| compound | symmetry | system | theory | remark | result |
|---|---|---|---|---|---|
| Hf4MgN5 | I4/m | (110) surface, 10.0 Å thick layer | HSE12s | doubtful: it includes the strain energy of another functional's geometry | surface energy 2.63 J/m2 |
| AgNiSrGe | P4/nmm | (100) surface, 7.9 Å thick layer | r²SCAN | - | theoretical band gap 0.00 eV |
| NiMn2O8 | P-3 | - | rVV10 | - | bulk modulus 27 GPa |
| CoAsO4 | Imma | (110) surface, 10.0 Å thick layer | PBEsol | - | ionization potential 5.98 eV |
| Sn2AlLa9 | P4/mmm | tin-site antimony, site fraction 1/4 | PBEsol | - | substitution energy -0.53 eV |
| Hf6MoAl | I4/mmm | (100) surface, 9.0 Å film | PBEsol | - | theoretical band gap 0.00 eV |
| 1T-SnSe2 | P-3m1 | Ca substituting for Sn, 1 in 9 | r2SCAN+D3(BJ) | - | lattice constant a 3.892 Å; lattice constant c 5.910 Å; mean distance from the doped site to its 6 nearest neighbours 2.862 Å; change in volume per atom -1.710 % |
| ordered In0.125Ga0.875As0.25Sb0.75 | P1 | neutral missing antimony atom (site 2 of 6), relative to the pure elements, supercell of 32 atoms | PBEsol | doubtful | formation energy 2.70 eV |